crystal  space group  method  remark  ΔE_f [eV per atom]
gold iridium selenide (AuIrSe2)  R-3m, No. 166  vdW-DF-C09  -  0.07
ErSF  P4/nmm, No. 129  SevenNet-0 (machine-learned potential)  not the ground state  -2.98